ordered AlAs0.5Sb0.5 [P3m1, no. 156]; LDA; cell length a 4.151 Å; c 13.69 Å; density 4.074 g/cm3; average nearest-neighbour interatomic distance 2.516 Å